DFT results

| compound | system | method | remark | avg. ¹¹⁵In QCC magnitude (C_Q, all sites) [MHz] | mean absolute ¹¹⁵In quadrupolar coupling constant C_Q over the 4 sites coordinated by 4 O atoms [MHz] | mean absolute ¹¹⁵In quadrupolar coupling constant C_Q over the 19 sites coordinated by 5 O atoms [MHz] |
|---|---|---|---|---|---|---|
| low-density a-InGaZnO$_{4}$ (ρ = 4.75 g/cm³) | 24 In atoms, quenched, defect-free, sample ID 4 | LAK on r2SCAN geometries | such values missed their lab check, which had only other elements; a learned potential made the glass | 227 | 253 | 226 |